third transition state in the aqueous cleavage of the Si-O bond of SiH2(OH)-OSiH3 (a cluster model of hydrogen silsesquioxane) by HF, 3 further explicit waters, etchant at 1 mol/L, associative path; at this point: Si-O breaks
functional: B3LYP-D4/C-PCM
Si-O distance (bond to the leaving group): 2.590 Å
magnitude of the imaginary frequency: 104 cm-1

the second intermediate in the aqueous cleavage of the Si-O bond of Si(OSiH3)(OH)F-OSiH3 (a cluster model of SiO2) by HF, 3 further explicit waters, etchant at 1 mol/L, associative path; at this point: adduct
functional: B3LYP-D4/C-PCM
Si-O distance (bond to the leaving group): 1.865 Å